Computed values

formula, case, theory, remark, energy of the transition state with respect to the separated reactants [eV], energy barrier with respect to the adsorbed state [eV], "ΔE‡ shift of the TS level by the inhibitor (inhibited − uninhibited, best site on each) [eV]", "reaction energy with the products still adsorbed, referenced to the separated reactants [eV]", "reaction energy to the fully separated products, referenced to the separated reactants [eV]"
amorphous SiO2 with 4.1 OH per nm², "reaction O-H* + HfCl4 → O-HfCl3* + HCl at a full inhibitor layer of acetic acid (bound by AcOH + OH* → C2H3O2* + H2O; 3.4 per nm²), less one molecule per cell,, 1.45 nm² cell", HSE06-D3(BJ)//r2SCAN+rVV10, not checked against measurements; one patch of a glass that a learned potential made; the slab has a lower form, -0.45, 0.79, 0.28, -0.79, -0.51